Calculated properties

pristine RuAl (110) facet, surface Ru atom (bonded to H, 6 Al and 4 Ru, and to C of the adsorbate; 0.2 Å above the adsorbate-free surface's top heavy atom; one of 2 alike) beside intact adsorbed (benzene)(1,3-cyclohexadiene)ruthenium, surface coverage 1.00 nm⁻² by r2SCAN ΔSCF on r2SCAN+rVV10 geometries (remark: its lab check passed, but had no case like this; partly dissociated, with a bond stretched by over 18%; at best metastable, as a reacted form is lower) → Ru 3d5/2 BE shift from the substrate signal 0.27 eV, Ru 3d5/2 initial-state shift vs. the substrate line 0.34 eV, final-state term of ΔEB(Ru 3d5/2) relative to the substrate peak -0.07 eV